- BST50 (Pmm2, #25), Fe at the Ti position (site 1 of 2), 1 in 8: PBEsol (remark: doubtful: the cell isn't fully relaxed) total spin moment m_s of the cell 2.222 μ_B, maximum atom-resolved spin moment 1.837 μ_B
- CrF3 (R-3c), neutral F vacancy, 32-atom cell: SCAN total spin moment m_s of the cell 25 μ_B, maximum atom-resolved spin moment 3.216 μ_B
- Li2TaNbO6 (R3, #146), neutral vacancy on the Ta sublattice, 40-atom cell: PBEsol total spin moment m_s of the cell 5 μ_B, maximum atom-resolved spin moment 0.820 μ_B
- Sr2SnS4 (Ama2, #40), neutral vacancy on the Sr sublattice (8-fold site), 28-atom cell: r²SCAN total spin moment m_s of the cell 2.001 μ_B, maximum atom-resolved spin moment 0.169 μ_B
- β-silicon nitride, Sb at the Si position, 1 in 12: vdW-DF-C09 (remark: doubtful) total spin moment m_s of the cell 0.500 μ_B, maximum atom-resolved spin moment 0.135 μ_B
- InAl3O6 (R3), Sn substituting for In, 1 in 4: PBEsol total spin moment m_s of the cell 0.924 μ_B, maximum atom-resolved spin moment 0.311 μ_B
- Ge3Si3N8 (R3), neutral N vacancy (next to 1 Ge and 2 Si), 28-atom cell: mBJ total spin moment m_s of the cell 1 μ_B, maximum atom-resolved spin moment 0.232 μ_B
- MgHg2ZnS4 (Pmm2), As substituting for S (next to 4 Hg), 25% As: PBEsol (remark: doubtful) total spin moment m_s of the cell 0.428 μ_B, maximum atom-resolved spin moment 0.162 μ_B